Calculated properties

Within DFT-r2SCAN, a regular C-C bond with added 2 H near the interface of SiO2 on the polar faces of 4H-SiC (model 4) (Si-face (0001) 4H-SiC under study at interface 1 with SiO2, defect depth 1.1 Å in the 4H-SiC) (remark: one site in one model; the defect moves or rebonds away from this site; not checked against measurements) is found to have a binding energy (positive if bound) relative to 2 separate atoms of interstitial H 7.2 Å into the 4H-SiC (Fermi level at the VBM of 4H-SiC) of 2.22 eV, a binding energy (positive if bound) relative to 2 separate atoms of interstitial H 7.2 Å into the 4H-SiC (Fermi level at mid-gap of 4H-SiC) of 4.83 eV and a binding energy (positive if bound) relative to 2 separate atoms of interstitial H 7.2 Å into the 4H-SiC (Fermi level at the CBM of 4H-SiC) of 2.46 eV.